DFT results

An O atom (bonded to 1 In and 3 Zn; 3.92 Å from the defect) at an O vacancy (charge 0; the missing O was bonded to 1 In and 3 Zn; nearest metals In at 1.4 Å, Zn at 1.7 Å, Zn at 2.1 Å, Zn at 2.4 Å and Ga at 3.7 Å) in melt-quenched amorphous InGaZnO4 (quench rate 270 K/ps) was studied in r2SCAN (remark: such values missed their lab check; a learned potential made the glass), where its nuclear quadrupole coupling constant C_Q of ¹⁷O equals 2.77 MHz and its EFG asymmetry parameter η equals 0.21.